{"formula": "Sb2InSn", "sg": "No. 123", "case": "biaxial ε∥ = -1%, (001) plane", "xc": "r²SCAN-L", "remark": "doubtful: the k-mesh, or the interpolation on it, may be too coarse", "density of states within about 0.2 eV of the Fermi level [states/eV per atom]": 0.524, "mean Fermi velocity [10⁵ m/s]": 8.162}
{"formula": "BaPb4Te5", "sg": "No. 71", "xc": "PET-MAD-S 1.6 (machine-learned potential)", "volume [Å³ per atom]": 36.8}
{"formula": "ScTa2Al4", "sg": "I4/mmm", "case": "on the lattice of ScTa2Ga4", "xc": "r2SCAN meta-GGA", "density of states within about 0.2 eV of the Fermi level [states/eV per atom]": 0.352}
{"formula": "Ba3Mg6Pt3Ag2Au", "sg": "No. 42", "case": "biaxial ε∥ = -1.5%, (010) plane", "xc": "r2SCAN meta-GGA", "energy relative to the unstrained cell [meV/atom]": 2.987, "mean in-plane stress, positive in tension [GPa]": -1.343}
{"formula": "KAlSnPbO6", "sg": "No. 146", "xc": "r2SCAN meta-GGA", "volume [Å³ per atom]": 12.7}
{"formula": "Ba3CaSn2O9", "sg": "No. 164", "xc": "r2SCAN meta-GGA", "density of states within about 0.4 eV of the Fermi level [states/eV per atom]": 0.817}
{"formula": "SrCaFeN2", "sg": "No. 12", "case": "under uniaxial strain of -0.75% in the [100] direction", "xc": "PBEsol+DMFT", "largest lasting moment of a d shell in the paramagnet [μB]": 3.089, "largest instantaneous moment of a d shell [μB]": 3.261}
{"formula": "NbReS4", "sg": "R3m", "xc": "PBEsol+DMFT", "largest lasting moment of a d shell in the paramagnet [μB]": 0.197, "largest instantaneous moment of a d shell [μB]": 1.692, "mass enhancement of the quasiparticles": 1.069}